Compound & Case & Method & Remark & Result \\
\hline
(101) face of α-cristobalite (SiO$_2$) bearing 4.9 single silanols (≡Si–OH) per square nanometre & reaction O-H* + SiH3Me → O-SiH2Me* + H2 (first ligand exchange), 1.63 nm² surface cell & r²SCAN+rVV10 & charges from the smooth valence density & net Bader charge of the reacting O at the TS -1.54 e; net Bader charge of the reacting Si at the TS 2.75 e \\
hydroxylated anatase TiO2(001), with 4.7 terminal OH per nm² & reaction O-H* + SiH(NMe2)3 → O-SiH(NMe2)2* + HNMe2 (first ligand exchange), 1.28 nm² cell & r²SCAN+rVV10 & the saddle covers only a later part of the step & Bader charge on the reacting O atom in the transition state -1.25 e; Bader charge on the reacting H atom in the transition state 0.42 e; Bader charge on the reacting Si atom in the transition state 3.10 e; Bader charge on the reacting N atom in the transition state -1.23 e \\
hydroxylated α-Al$_2$O$_3$(0001) slab carrying 5.1 terminal OH and 5.1 bridging OH groups per square nanometre & reaction O-H* + WF6 → O-WF5* + HF (first ligand exchange), 1.37 nm² surface cell & r²SCAN+rVV10 & charges from the smooth valence density & net Bader charge of the reacting O at the TS -1.23 e; net Bader charge of the reacting H at the TS 0.73 e; net Bader charge of the reacting W at the TS 3.35 e; net Bader charge of the reacting F at the TS -0.71 e \\